DFT results

## TaN (space group P-6m2), Cl trapped at a vacancy of Ta, Cl next to 6 N and 7 Ta
DFT-r2SCAN results
d_min(Cl-N): 2.36 Å
d_min(Cl-Ta): 2.51 Å
Cl offset from the closest perfect-lattice Ta position (a vacancy): 0.28 Å